Simulation summary

cyclo[CH2CH2CH2CH2CH2] adsorbed on Rh(100) | rev-vdW-DF2 (remark: this method missed its lab check) | adsorption energy ΔE_ads (exothermic negative) -0.66 eV | ΔEf [CH₄(g)/H₂(g) reference] 2.79 eV
H₂O₂ on the unpassivated (101̄0) face of wurtzite ZnO, coverage 0.75 × 10¹⁴ cm⁻², molecular state | HSE06-D3//r2SCAN+rVV10 | adsorbate binding energy Eb (more negative = stronger binding) -1.41 eV
acetic acid adsorbed on fluorinated bixbyite Y2O3(111), with 9.3 F per nm², coverage 0.52 × 10¹⁴ cm⁻², molecular state | r2SCAN+rVV10 (remark: not checked against measurements; one of several forms of this termination; at best metastable, as a reacted form is lower in r2SCAN+rVV10) | adsorbate binding energy Eb (more negative = stronger binding) -1.21 eV
N₂O adsorbed on Ir(111) with an O precoverage of 9.7 nm⁻², surface cell area 1.03 nm² | RPBE//rev-vdW-DF2 (remark: the same calculation in rev-vdW-DF2 missed its lab check on clean surfaces; the search may have missed a lower arrangement of the layer) | adsorption energy ΔE_ads (exothermic negative) 0.12 eV
CF2 adsorbed on bare WC(0001), ending in W, coverage 1.14 per nm², intact | rev-vdW-DF2 (remark: the same calculation in r2SCAN+rVV10 missed its lab check; at best metastable, as a reacted form is lower in r2SCAN+rVV10) | adsorbate binding energy Eb (more negative = stronger binding) -2.74 eV
MoF6 adsorbed on Si-terminated Mo3Si(110) precovered with 8.9 Si per nm², 1.35 nm² cell | RPBE//rev-vdW-DF2 (remark: the same calculation in rev-vdW-DF2 missed its lab check on clean surfaces) | adsorption energy ΔE_ads (exothermic negative) -1.20 eV | change in E_ads with respect to the pristine surface (positive = less strongly bound) 0.06 eV
Ru(acac)2(CO)2 adsorbed on Al-terminated RuAl(100) precovered with 1.9 CH3CH(CH2)CH3 per nm², 1.61 nm² cell, acac: acetylacetonate | r2SCAN+rVV10//rev-vdW-DF2 (remark: the same calculation in rev-vdW-DF2 missed its lab check on clean surfaces) | adsorption energy ΔE_ads (exothermic negative) -4.42 eV | change in E_ads with respect to the pristine surface (positive = less strongly bound) 0.04 eV
Al(CH3CH(CH2)CH3)F2 adsorbed on Al-terminated NiAl(100) | r2SCAN+rVV10//rev-vdW-DF2 (remark: the same calculation in rev-vdW-DF2 missed its lab check) | adsorption energy ΔE_ads (exothermic negative) -3.00 eV | formation energy w.r.t. Al(s) + CH₄(g) + HF(g) + H₂(g) -2.84 eV
AlH₃ adsorbed on the Pt (111) facet | optB88-vdW//rev-vdW-DF2 (remark: the same calculation in rev-vdW-DF2 missed its lab check) | adsorption energy ΔE_ads (exothermic negative) -3.29 eV | formation energy from bulk Al and gaseous H₂ -2.08 eV
CH₃ on the Si-terminated PtSi(011) surface (axes b < a < c) with a precoverage of 5.1 F per nm², surface cell area 1.58 nm² | optB88-vdW//rev-vdW-DF2 (remark: the same calculation in rev-vdW-DF2 missed its lab check on clean surfaces; the surface itself rearranges; the layer rearranges into a higher form than its reference, and a lower one may exist) | adsorption energy ΔE_ads (exothermic negative) -2.22 eV | change in E_ads with respect to the pristine surface (positive = less strongly bound) 0.77 eV
RuO₄ on unpassivated MgO(100), coverage 0.71 × 10¹⁴ cm⁻², molecular state | rev-vdW-DF2//r2SCAN+rVV10 (remark: not checked against measurements; the gap nearly closes, so it's sensitive to the cell and method) | adsorbate binding energy Eb (more negative = stronger binding) -0.79 eV
(EtCp)2Ru/W(110), bare surface, coverage 0.88 × 10¹⁴ cm⁻², molecular state | r2SCAN+rVV10 (remark: this method missed its lab check; partly dissociated, with a bond stretched by over 18%) | adsorbate binding energy Eb (more negative = stronger binding) -4.47 eV
MeOH adsorbed on bare amorphous Al2O3, coverage 0.90 per nm², intact | HSE06-D3//r2SCAN+rVV10 (remark: not checked against measurements; one small patch, and a learned potential made the glass; at best metastable, as a reacted form is lower in r2SCAN+rVV10) | adsorbate binding energy Eb (more negative = stronger binding) -1.42 eV
GaMe3 adsorbed on hydroxylated tetragonal SrTiO3(001), SrO-ended, with 3.3 OH that bridge two Sr and 3.3 lattice OH per nm², coverage 0.83 × 10¹⁴ cm⁻², molecular state | HSE06-D3//r2SCAN+rVV10 (remark: not checked against measurements; the real surface's reconstruction is left out; the surface is metastable, as it has a lower form; a bond of the surface opens) | adsorbate binding energy Eb (more negative = stronger binding) -1.95 eV
CO adsorbed on Al-terminated γ-TiAl(110) precovered with 17.5 Al per nm², surface cell area 1.37 nm² | RPBE//rev-vdW-DF2 (remark: the same calculation in rev-vdW-DF2 missed its lab check on clean surfaces) | adsorption energy ΔE_ads (exothermic negative) 0.09 eV | change in E_ads with respect to the pristine surface (positive = less strongly bound) 0.99 eV
B₂H₆ adsorption on isolated single-layer h-BN without a substrate, coverage 0.74 × 10¹⁴ cm⁻², molecular state | rev-vdW-DF2//r2SCAN+rVV10 (remark: not checked against measurements) | adsorbate binding energy Eb (more negative = stronger binding) -0.23 eV
amorphous HfO₂ with 6.7 F per nm², with adsorbed SF₆, coverage 0.84 × 10¹⁴ cm⁻², molecular state | HSE06-D3//r2SCAN+rVV10 (remark: not checked against measurements; one small patch, and a learned potential made the glass; the surface is metastable, as it has a lower form) | adsorbate binding energy Eb (more negative = stronger binding) -0.50 eV
Cu(P(CH3)3)(acac) adsorbed on Al-terminated θ-CuAl2(001) precovered with 1.6 acac per nm², 1.83 nm² cell, acac: acetylacetonate | optB88-vdW//rev-vdW-DF2 (remark: the same calculation in rev-vdW-DF2 missed its lab check on clean surfaces; the surface itself rearranges; an adsorbed state may be short-lived; it may split as it lands) | adsorption energy ΔE_ads (exothermic negative) -4.13 eV
CH₃CH₂I on CH₂CHCH₂/Ru(0001) at a precoverage of 2.9 CH₂CHCH₂/nm², surface cell area 1.02 nm² | RPBE//rev-vdW-DF2 (remark: the same calculation in rev-vdW-DF2 missed its lab check on clean surfaces) | adsorption energy ΔE_ads (exothermic negative) 0.11 eV | change in E_ads with respect to the pristine surface (positive = less strongly bound) 0.56 eV
BCl3 adsorbed on AlN(10-10), with one OH on each top Al and one H on each top N, coverage 1.08 per nm², intact | RPBE-D3//r2SCAN+rVV10 (remark: not checked against measurements; the surface is metastable, as it has a lower form; a bond of the surface opens) | adsorbate binding energy Eb (more negative = stronger binding) -1.25 eV
hexafluoroacetylacetone (enol form) adsorbed on clean Al(111), coverage 0.91 × 10¹⁴ cm⁻², molecular state | vdW-DF2 (remark: the same calculation in r2SCAN+rVV10 missed its lab check) | adsorbate binding energy Eb (more negative = stronger binding) -1.62 eV
CO2 adsorbed on GaN(0001), with OH on three in four of the top Ga atoms and H2O on the rest, coverage 0.95 per nm², intact | HSE06-D3//r2SCAN+rVV10 (remark: not checked against measurements; the slab has an unscreened polarization field; the surface is metastable, as it has a lower form; at best metastable, as a reacted form is lower in r2SCAN+rVV10) | adsorbate binding energy Eb (more negative = stronger binding) -0.28 eV
BCl₃ adsorbed on the clean adatom–rest-atom reconstructed Ge(111)-(2×2) surface, coverage 0.60 × 10¹⁴ cm⁻², molecular state | HSE06-D3//r2SCAN+rVV10 (remark: the same calculation in r2SCAN+rVV10 missed its lab check; at best metastable, as a reacted form is lower in r2SCAN+rVV10) | adsorbate binding energy Eb (more negative = stronger binding) -1.19 eV
MoCp2Cl2 adsorbed on Mo(110) precovered with 11.4 H per nm², surface cell area 1.75 nm² | optB88-vdW//rev-vdW-DF2 (remark: the same calculation in rev-vdW-DF2 missed its lab check on clean surfaces; an adsorbed state may be short-lived) | adsorption energy ΔE_ads (exothermic negative) -2.38 eV
NO adsorbate on F-modified α-cristobalite SiO₂(101) (F: 4.9 nm⁻²), coverage 0.61 × 10¹⁴ cm⁻², molecular state | ωB97M-V//r2SCAN+rVV10 (remark: not checked against measurements) | adsorbate binding energy Eb (more negative = stronger binding) -0.17 eV
EtSH adsorbed on zinc-blende ZnS(110), with one H2S for each top Zn, a third of them split into SH and H, coverage 0.82 per nm², intact | rev-vdW-DF2//r2SCAN+rVV10 (remark: not checked against measurements; at best metastable, as a reacted form is lower in r2SCAN+rVV10) | adsorbate binding energy Eb (more negative = stronger binding) -0.36 eV
adsorbed HI on the Si-terminated (111) surface of NiSi₂ at a preadsorbed Si coverage of 15.6 atoms nm⁻², surface cell area 1.15 nm² | optB88-vdW//rev-vdW-DF2 (remark: the same calculation in rev-vdW-DF2 missed its lab check on clean surfaces; an adsorbed state may be short-lived) | adsorption energy ΔE_ads (exothermic negative) -0.28 eV | change in E_ads with respect to the pristine surface (positive = less strongly bound) 0.04 eV
AlI3 adsorbed on Al/Ir-terminated IrAl(110) precovered with 2.9 PF3 per nm², 1.02 nm² cell | rev-vdW-DF2 (remark: this method missed its lab check on clean surfaces; an adsorbed state may be short-lived) | adsorption energy ΔE_ads (exothermic negative) -2.73 eV
H2O2 adsorbed on bare β-Si3N4(0001), coverage 0.67 per nm², intact | ωB97M-V//r2SCAN+rVV10 (remark: not checked against measurements; the surface is metastable, as it has a lower form; at best metastable, as a reacted form is lower in r2SCAN+rVV10) | adsorbate binding energy Eb (more negative = stronger binding) -1.97 eV
MgCp2 adsorbed on hydroxylated bixbyite In2O3(111), with 3.4 bridging OH per nm², coverage 0.56 × 10¹⁴ cm⁻², molecular state | RPBE-D3//r2SCAN+rVV10 (remark: not checked against measurements; partly dissociated, with a bond stretched by over 18%; a bond of the surface opens) | adsorbate binding energy Eb (more negative = stronger binding) -1.14 eV
SiH₃Cl on iPr-amd-precovered Co/Si-terminated CoSi(100) (1.3 iPr-amd/nm²), 1.56 nm² cell, iPr-amd: N,N'-diisopropylacetamidinate | r2SCAN+rVV10//rev-vdW-DF2 (remark: the same calculation in rev-vdW-DF2 missed its lab check on clean surfaces; it may split as it lands; the slab's lower magnetic state isn't used) | adsorption energy ΔE_ads (exothermic negative) -1.92 eV
H2O adsorbed on Al/Rh-terminated RhAl(110) precovered with 3.0 AlCl per nm², 1.01 nm² cell | RPBE//rev-vdW-DF2 (remark: the same calculation in rev-vdW-DF2 missed its lab check on clean surfaces; the search may have missed a lower arrangement of the layer) | adsorption energy ΔE_ads (exothermic negative) -0.22 eV | change in E_ads with respect to the pristine surface (positive = less strongly bound) -0.05 eV